Calculated properties

- amorphous In-Ga-Zn oxide (In:Ga:Zn = 1:2:1), O atom (bonded to 1 In and 2 Ga; 2.58 Å from the defect) at an O vacancy with one H 2.3 Å away (charge -1; as H on metal; the missing O was bonded to 1 In, 2 Ga and 1 Zn; the metals nearest to the vacant site are Ga at 1.6 Å, In at 1.7 Å, Ga at 2.5 Å, Zn at 2.6 Å and In at 3.7 Å): r2SCAN (remark: not checked against measurements; a learned potential made the glass; metals trap two of the electrons, and in HSE06 such forms are almost never as stable as charge +1; without the cell's charged background, about 0.2 eV higher per unit of positive charge; with the core hole its sign may differ) initial-state O 1s binding-energy shift (relative to its element's mean in the defect-free film) -0.06 eV, initial-state O 1s binding-energy shift (relative to the same atom without the defect) 0.13 eV
- 4H-SiC, substitutional Be on the C site, 4H polytype, charge +1, spin 3/2, on the quasi-cubic site of C, about C3v symmetry, nucleus: Si with 3 C at 1.85 Å and 1 Be at 2.11 Å, 2.11 Å from the atom with the most spin: HSE06 (remark: this charge is never the stable one; the isotropic part lacks core polarization) isotropic ²⁹Si hyperfine coupling a -21.6 MHz, axial ²⁹Si hyperfine coupling b (A∥ = a + 2b) -13.5 MHz
- SrZrO3 perovskite containing 1 strontium vacancy and 1 oxygen vacancy per 8 formula units, lowest-energy configuration found, zero stress, space group Pm, pseudocubic axes a ≤ b ≤ c, single-domain response at 0 K and constant strain: PBEsol (remark: the same calculation in r2SCAN+rVV10 missed its lab check; the cell is polar, so this may be a frozen ferroelectric's response) mean static permittivity 31.2, static permittivity along a 30.7, static permittivity along b 29.3, static permittivity along c 33.6
- the reaction HCOOH* → HCOO* + H* on Ir(111) precovered with 2.5 Me-amd per nm², 1.61 nm² cell, Me-amd: N,N'-dimethylacetamidinate: optB88-vdW//rev-vdW-DF2 (remark: the same calculation in rev-vdW-DF2 missed its lab check on clean surfaces' barriers; the barrier may be too high, as the path starts above the reactants' lowest state; it binds differently on the clean surface; the clean surface's cell may differ in width) energy of the transition state less that on the clean surface, both relative to the gas -0.16 eV
- CH3CH2CHC* → CH3CHCHC* + H* on Si-terminated HfSi(210) (b < c < a): harmonic transition-state theory on RPBE//rev-vdW-DF2 log10 of the forward rate constant in s⁻¹ (200 °C) 7.4, log10 of the forward rate constant in s⁻¹ (300 °C) 8.3, log10 of the forward rate constant in s⁻¹ (400 °C) 9.0, log10 of the backward rate constant in s⁻¹ (300 °C, per site at unit coverages) 8.6
- initially bare Si(111), with adatoms and rest atoms (2×2), after adsorbing 15.6 Br per nm², removal of one surface atom as SiBr3(g), 1.53 nm² cell: HSE06//r²SCAN+rVV10 (remark: not checked against measurements; a rebuilt layer, which a real surface needn't reach; an upper bound) removal energy (at the easiest site found, with any ligands taken from the surface) 1.24 eV
- Ru (P63/mmc), F-F pair (F off-centre on a vacant Ru site), 96-site supercell, 2.34 Å apart, on lattice sites 2.65 Å apart, sharing no host neighbours, one F beside 2 Ru, one F beside 3 Ru: PBEsol on rescaled r²SCAN geometries (remark: the same calculation in r2SCAN missed its lab check on indium's pairs in Cu and Ag; may include binding to the vacancy beside F) binding energy (positive if they attract) 1.393 eV
- MgO (Fm-3m), B on Mg's site next to B on Mg's site, charge -1, spin 1/2, about C2v symmetry, nucleus: Mg with 6 O at 2.03 to 2.18 Å, 2.67 Å from the atom with the most spin, mean of 4 alike: PBEsol on HSE06 geometries quadrupole coupling eQVzz/h of ²⁵Mg 5.40 MHz, net spin on the atom (in its Voronoi cell) 0.004 electrons
- argutite (GeO2), substitutional Ta on the Ge site, total spin moment of 0 μB in the +1 charge state and 1 μB in the 0 charge state: r2SCAN (remark: one charge would lose its carrier to a band; from an extrapolated curve; such values missed their lab check) relaxation energy (charge 0, from the geometry of charge +1) 0.63 eV, Huang Rhys factor (charge 0, from the geometry of charge +1) 8.9
- decomposition of SiH2I2* to SiHI2* + H* over silicon-terminated NbSi2(10-12) with preadsorbed iodine (5.2 atoms/nm²), surface cell area 1.53 nm²: r²SCAN+rVV10//rev-vdW-DF2 (remark: the same calculation in rev-vdW-DF2 missed its lab check on clean surfaces' barriers; the surface itself rearranges) activation barrier from the adsorbed reactant 0.76 eV, reverse activation barrier from the separately adsorbed products 0.93 eV
- Se-doped monoclinic HfO2 (P21/c) with Se on 3.12% of anion sites, supercell of Hf32O62Se2, σ_ij = 0 for all components: r²SCAN+rVV10 (remark: not checked against measurements) mean optical permittivity 4.87
- anatase TiO2(101) fluorinated to 5.2 terminal and 5.2 bridging F per nm², C atom (bonded to 3 H and C; one of 2 alike) of intact adsorbed iPrOH, surface coverage 0.86 nm⁻²: r²SCAN+rVV10 bond length C-H 1.09 Å, bond length C-C 1.51 Å, height above the adsorbate-free surface's top heavy atom 2.0 Å
- bare, unpassivated (111) Cu2O, surface Cu atom (bonded to H and 2 O; 0.6 Å below the adsorbate-free surface's top heavy atom) beside reacted SiH4 (split into SiH3 (on Cu and O) and H (on Cu)), surface coverage 0.81 nm⁻²: PBEsol ΔSCF on r²SCAN+rVV10 geometries (remark: its lab check passed, but had no case like this; another termination may be more stable; the surface is metastable, as it has a lower form; includes a rearrangement of the slab; its calibration, in a metal, may not carry over; other products may be lower; less sure for a transition metal in a compound) core-level Cu 2p3/2 binding energy (from the vacuum level of the adsorbate-free surface, calibrated to one measured line) 937.59 eV
- SiMe3(NHSiMe3) adsorbed on bare monoclinic HfO2(001), adsorbed as the whole molecule, 0.95 per square nanometre: r²SCAN+rVV10 (remark: the surface is metastable, as it has a lower form; at best metastable, as a reacted form is lower in r2SCAN+rVV10; a bond of the surface opens) net Bader charge on the adsorbate 0.06 e, vacuum level shift on adsorption -0.74 eV
- Ti2AlN (P63/mmc), substitutional K on the Al site: r2SCAN (remark: not checked against measurements) solution energy (against bulk K and bulk Al) 5.65 eV
- amorphous In-Ga mixed oxide with a molar In-to-Ga ratio of 2:1, O atom (bonded to 1 In and 2 Ga; 3.43 Å from the defect) at an O vacancy (charge 0; the missing O was bonded to 2 In and 1 Ga; nearest metals Ga at 1.7 Å, In at 1.9 Å, In at 2.4 Å, In at 3.0 Å and Ga at 3.1 Å): r2SCAN (remark: not checked against measurements; a learned potential made the glass; with the core hole its sign may differ) initial-state O 1s binding-energy shift (relative to its element's mean in the defect-free film) -0.04 eV, initial-state O 1s binding-energy shift (relative to the same atom without the defect) -0.11 eV
- a 3-atom Re cluster on monolayer MoSe2, unreacted with the surface: PBEsol (remark: the same calculation in r2SCAN+rVV10 missed its lab check; rests on an intact structure that is metastable against reacting with the surface) energy of the heaped or upright form less the flat-lying form -1.57 eV
- NbAl3 (I4/mmm), Hf on Nb's site: r2SCAN (remark: not checked against measurements) solution energy (against bulk Hf and bulk Nb) 0.43 eV
- Al2SbAs (P-4m2), Ir on Al's site, an ordered alloy: r²SCAN+rVV10 Bader charge of the Ir atom (defect charge +2) -0.42 e, Bader charge of the Ir atom (defect charge +1) -0.42 e, Bader charge of the Ir atom (defect charge 0) -0.45 e, Bader charge of the Ir atom (defect charge -1) -0.53 e
- a single Al adatom on Rh(100): r²SCAN+rVV10 (remark: the program warned about an electronic state) distance to the nearest Rh atom (at the easiest hop's saddle) 2.34 Å, height above the clean surface's outermost atom (at the easiest hop's saddle) 1.89 Å, Bader charge (at the easiest hop's saddle) 1.15 e, magnitude of its Hirshfeld spin moment (at the easiest hop's saddle) 0.00 μB
- CuAu-type InGaAs2, Be-Si pair (Be_Ga–Si_In), alternating In and Ga (001) planes (real alloy largely random), charge state 0: r2SCAN Bader charge of In (mean over 2 atoms 3.5 Å from the defect's centre) 0.70 e, Bader charge of As (one atom 4.1 Å from the defect's centre) -0.93 e, Bader charge of As (one atom 4.3 Å from the defect's centre) -0.75 e, Bader charge of In (one atom 4.6 Å from the defect's centre) 0.70 e, Bader charge of Ga (one atom 5.4 Å from the defect's centre) 0.68 e, Bader charge of In (one atom 5.5 Å from the defect's centre) 0.70 e
- gas-phase ligand exchange Ru(CH3)Cp(CO)2 + AlCl3 → RuCpCl(CO)2 + Al(CH3)Cl2: r²SCAN-D4//ωB97X-D3(BJ) (remark: not checked against measurements) reaction enthalpy at 298 K 47.0 kJ/mol
- IrSi (Pnma), vacancy-assisted Al migration, Si-site species + V_Si pair, cell setting with b < a < c: PBEsol on r²SCAN geometries (remark: the same calculation in r2SCAN missed its lab check) activation energy of diffusion at a fixed vacancy concentration 1.07 eV
- diffusion of the pair of substitutional Sn and a vacancy on Al sites along the (211) twin boundary in θ-CuAl2: RPBE (remark: not checked against measurements) segregation energy from the same defect in bulk CuAl2 (negative if bound) -0.67 eV
- tellurobismuthite (Bi2Te3), substitutional Fe on the Bi site, each chemical potential set to the energy per atom of the pure element: r²SCAN+rVV10 with HSE06 band edges (remark: not checked against measurements) formation energy with Fermi level in mid gap 1.04 eV, most stable charge with Fermi level in mid gap -1 e
- amorphous In-Zn mixed oxide with a molar In-to-Zn ratio of 1:3, O atom (bonded to 2 In and 2 Zn; 3.11 Å from the defect) at an O vacancy holding two H (charge +2; as one H on metal and a hydroxyl; the missing O was bonded to 1 In and 3 Zn; nearest metals In at 1.9 Å, Zn at 2.2 Å, Zn at 2.2 Å, Zn at 2.3 Å and In at 3.3 Å): LAK on r²SCAN geometries (remark: such values missed their lab check; a learned potential made the glass) quadrupole coupling C_Q of ¹⁷O -2.59 MHz
- InAl3P4 (P-43m), substitutional Re on the In site, ordered alloy: G0W0@r²SCAN + r²SCAN relaxation energies (remark: spin-orbit coupling matters here, and is left out; less sure for a partly filled d or f shell; the host's gap may be too narrow; not converged with the cell's size; not checked against measurements) transition level above valence band (+1/0) 1.09 eV, transition level above valence band (0/-1) 2.32 eV
- β-Ga2O3 (010) surface without adsorbates, surface Ga atom (bonded to 4 O, and to Cl of the adsorbate; 0.3 Å below the adsorbate-free surface's top heavy atom) beside reacted ZrCl4 (split into Cl3Zr (on Ga and O) and Cl (on Ga)), surface coverage 0.73 nm⁻²: r²SCAN on r²SCAN+rVV10 geometries (remark: the surface is metastable, as it has a lower form; other products may be lower) Bader charge of Ga (ground state) 1.89 e, Bader charge of Ga (with the core hole, counting its charge) 2.25 e
- a 2-atom Pt cluster on monolayer 1T-PtSe2, unreacted with the surface: HSE06+D3(BJ)//r²SCAN+rVV10 (remark: the same calculation in r2SCAN+rVV10 missed its lab check; rests on an intact structure that is metastable against reacting with the surface) energy of the heaped or upright form less the flat-lying form 1.42 eV
- Al4Sb3As (P-43m), Cl interstitial, ordered alloy: r²SCAN+rVV10 with HSE06 band edges (remark: a lower state may be missing; spin-orbit coupling matters here, and is left out) transition level above valence band (+1/-1) 0.56 eV, transition level below conduction band (+1/-1) 0.87 eV
- a-Al2SiO5, reaction Al-O + NH3 → Al-NH2 + H-O of one molecule with one Al-O bond, one bond chosen as representative, 1.8 Å long, coordination 4 O at the attacked Al and 3 Al at the leaving O, angles to the bond at that O 123° and 127°: transition-state theory on r²SCAN+rVV10 (remark: not checked against measurements; a learned potential made the glass; other bonds change too; may be several orders of magnitude too high; the search is unsure in glasses with a metal; includes the molecule's move from another atom, where it may react more easily; the attacked bond doesn't fully break; no tunnelling or back reaction) log10 of the rate constant in s⁻¹ (once the molecule is beside the bond, 25 °C) 0.6
- amorphous In-Ga mixed oxide with a molar In-to-Ga ratio of 1:5, O atom (bonded to 1 In and 2 Ga at 1.84 to 2.08 Å), sample 3, generated by quenching, no defect introduced: HSE06 on r²SCAN geometries (remark: such values missed their lab check; a learned potential made the glass) quadrupole coupling C_Q of ¹⁷O 4.63 MHz